| crystal | system | method | remark | result |
|---|---|---|---|---|
| S substituting for Al at the Al3Sc(111)/N-terminated WC-type TaN(0001) coincidence interface | A = 0.87 nm² per solute, coincidence lattice of 1:4 surface meshes, azimuthal rotation 0°, TaN strained by -1.6% and -1.6% | GGA-PBEsol | the same calculation in r2SCAN missed its lab check; an idealized interface, with no sites tried inside the TaN; the fracture surfaces are metastable; the conductor would break within itself first | Rice-Wang change in the work of separation per solute atom (negative if embrittling) (solute on the Al3Sc fracture surface) -1.24 eV |
| Al atom at the [1-100]-axis symmetric tilt grain boundary on the (11-22) plane of hcp Ru | solute concentration at the boundary of 1 atom/0.95 nm² | GGA-PBEsol | only its sign in r2SCAN was checked against measurements | Rice-Wang change in the work of separation per solute atom (negative if embrittling) (solute at its most stable site on either fracture surface) -0.98 eV |